formula	symmetry	case	functional	result
MgHf3O4	Pm-3m	on the lattice of MgHf3N4	HISS	lowest optical phonon at the zone centre (negative if imaginary) -459.6 cm⁻¹
CuLiSb2Sr2	P-6m2	at the lattice parameters of LiSr2CuAs2	DFT-HSE06	theoretical smallest direct gap 0.951 eV
L12 Ni3Pt	Pm-3m	under biaxial strain of +1% in the (110) plane	DFT-HSE06	theoretical band gap 0.0 eV
AsC2SnTa4	P-6m2	-	DFT-PBEsol	lowest optical phonon at the zone centre (negative if imaginary) 70.53 cm⁻¹; resistivity from phonons at 300 K (in the basal plane) 18.58 μΩ cm; resistivity from phonons at 300 K (along c) 46.05 μΩ cm; electron-phonon coupling constant λ 0.519; electrons' mean free path at 300 K 5.919 nm
Cd2GeSiSr2	P4mm	-	MACE-MPA-0 (machine-learned potential)	bulk modulus 44 GPa
Ga2IrSc	Cmcm	[010] axis strained uniaxially by +3%	r²SCAN+D3(BJ)-ATM	density of states within about 0.2 eV of the Fermi level 0.564 states/eV per atom; energy relative to the unstrained cell 6.207 meV/atom; uniaxial stress, positive in tension 4.049 GPa
Fe4CoSn	P4/mmm	-	PBEsol+DMFT	largest lasting moment of a d shell in the paramagnet 2.358 μB; largest instantaneous moment of a d shell 2.650 μB
S5SeSn4	Pm	-	DFT-HSE06	theoretical band gap 0.0 eV